[HISS] indium gallium zinc oxide (InGaZnO4) (P2/m, #10), Li_Zn defect, ordered cation arrangement, net magnetization 2 μB (q = +1), 1 μB (q = 0) (remark: from an extrapolated curve; such barriers missed their lab check, and real ones can be far lower): classical e⁻ capture barrier (CCD curve crossing, q_initial = +1) = 0.63 eV, nonradiative electron capture barrier in the Marcus approximation, charge state +1 before capture = 0.79 eV, ΔE_b for hole capture, q = 0 (classical, from potential energy curves along the configuration coordinate) = 0.05 eV, Marcus barrier for valence-band hole capture by the 0 charge state = 0.06 eV
[HSE06] β-gallia (C2/m, #12), V_O-H_i associate, O site in a shell of 3 Ga, mean radius 1.91 Å, charge states +2 and +1 with net moments of 1 μB and 0 μB respectively, the +2 state being metastable (remark: one charge is never the lowest (negative U); the pair isn't bound at some charges; such barriers missed their lab check, and real ones can be far lower): classical e⁻ capture barrier (CCD curve crossing, q_initial = +2) = 0.84 eV
[HISS] monoclinic zirconium oxide (P2_1/c, #14), Rh_Zr defect, total magnetization (μB): 2 for q = +1, 1 for q = 0 (remark: the carrier changes its orbital on the way; the host also self-traps holes; such barriers missed their lab check, and real ones can be far lower): ΔE_b for hole capture, q = 0 (classical, from potential energy curves along the configuration coordinate) = 0.05 eV, Marcus barrier for valence-band hole capture by the 0 charge state = 0.02 eV
[HISS] monoclinic hafnium dioxide (P2_1/c, #14), O_i defect, total magnetization (μB): 0 for q = 0, 1 for q = -1 (remark: a lower electronic state was found; one charge is never the lowest (negative U); one vibration describes it poorly; the host also self-traps holes; such barriers missed their lab check, and real ones can be far lower): ΔE_b for hole capture, q = -1 (classical, from potential energy curves along the configuration coordinate) = 0.00 eV
[HISS] wurtzite zinc(II) oxide (P6_3mc, #186), Ag_Zn defect, total magnetization (μB): 1 for q = 0, 0 for q = -1 (remark: from an extrapolated curve; such barriers missed their lab check, and real ones can be far lower): ΔE_b for hole capture, q = -1 (classical, from potential energy curves along the configuration coordinate) = 0.14 eV
[r²SCAN] diamond cubic Si (Fd-3m), interstitial Ta, net spin 3 μB at charge +2 and 2 μB at charge +1 (remark: the spin is unsure; from an extrapolated curve; such barriers missed their lab check, and real ones can be far lower): classical e⁻ capture barrier (CCD curve crossing, q_initial = +2) = 1.41 eV
[HSE06] α-quartz silicon dioxide (P3_221, #154), Mg_Si-Sn_Si associate, total magnetization (μB): 0 for q = 0, 1 for q = -1 (remark: it has rearranged away from the named sites; a lower electronic state was found; the carrier moves to other atoms on the way, and a lower barrier may exist; one vibration describes it poorly; such barriers missed their lab check, and real ones can be far lower): classical e⁻ capture barrier (CCD curve crossing, q_initial = 0) = 0.30 eV, nonradiative electron capture barrier in the Marcus approximation, charge state 0 before capture = 0.08 eV
[HISS] wurtzite gallium(III) nitride (P6_3mc, #186), As_N-H_i associate, spin-polarized, total moment 1 μB at charge state 0 and 0 μB at charge state -1, not the lowest-energy structure but a metastable one at charge state 0 (remark: one charge is never the lowest (negative U); such barriers missed their lab check, and real ones can be far lower): classical e⁻ capture barrier (CCD curve crossing, q_initial = 0) = 0.15 eV, nonradiative electron capture barrier in the Marcus approximation, charge state 0 before capture = 0.38 eV
[HSE06] germanium-I, C_Ge-H_i associate, spin-polarized, total moment 1 μB at charge state 0 and 0 μB at charge state -1, not the lowest-energy structure but a metastable one at charge state -1 (remark: from an extrapolated curve; such barriers missed their lab check, and real ones can be far lower): ΔE_b for hole capture, q = -1 (classical, from potential energy curves along the configuration coordinate) = 0.09 eV
[r²SCAN] alpha-Al2O3 (R-3c), P on O's site, net spin 0 μB at charge +1 and 1 μB at charge 0 (remark: a lower electronic state was found; from an extrapolated curve; such barriers missed their lab check, and real ones can be far lower): classical e⁻ capture barrier (CCD curve crossing, q_initial = +1) = 0.27 eV
[r²SCAN] zinc-blende SiGe (F-43m), S on Si's site, an ordered alloy, net spin 1 μB at charge +1 and 0 μB at charge 0 (remark: from an extrapolated curve; such barriers missed their lab check, and real ones can be far lower): classical e⁻ capture barrier (CCD curve crossing, q_initial = +1) = 0.93 eV
[DD-r2SCAN] zinc-blende GaAs (F-43m), interstitial Ir, net spin 1 μB at charge +2 and 2 μB at charge +1 (remark: the spin is unsure; such barriers missed their lab check, and real ones can be far lower): classical e⁻ capture barrier (CCD curve crossing, q_initial = +2) = 2.48 eV, Marcus barrier for valence-band hole capture by the +1 charge state = 0.02 eV
[DD-r2SCAN] beta-Si3N4 (P63/m), N on Si's site, net spin 1 μB at charge -4 and 0 μB at charge -5 (remark: one charge is never the lowest (negative U); the same atoms are lower as another defect; an unsure charge correction; such barriers missed their lab check, and real ones can be far lower): classical e⁻ capture barrier (CCD curve crossing, q_initial = -4) = 0.02 eV, nonradiative electron capture barrier in the Marcus approximation, charge state -4 before capture = 0.00 eV
[HISS] ordered Hf0.5Zr0.5O2 (Pc, #7), Cu_Hf defect, total magnetization (μB): 3 for q = 0, 2 for q = -1 (remark: the same atoms are lower as another defect; the spin is unsure; a lower electronic state was found; a real capture probably passes through an excited state; the host also self-traps holes; from an extrapolated curve; such barriers missed their lab check, and real ones can be far lower): ΔE_b for hole capture, q = -1 (classical, from potential energy curves along the configuration coordinate) = 0.01 eV
[r²SCAN] 4H-carborundum, Cr_Si defect, Si(k) site, total magnetization 2 μ_B (q = 0) and 3 μ_B (q = -1) (remark: from an extrapolated curve; such barriers missed their lab check, and real ones can be far lower): classical e⁻ capture barrier (CCD curve crossing, q_initial = 0) = 0.01 eV